Computed values

| compound | method | energy barrier [eV] |
|---|---|---|
| CH2CHF leaving F3Si-CH2CHF2 | CCSD(T) (Psi4, jul-cc-pV(D+d)Z) | 1.345 |
| (H3C)3Si-OCHF2 fragmentation with release of HCOF | CCSD(T) (PySCF, jul-cc-pV(D+d)Z) | 1.342 |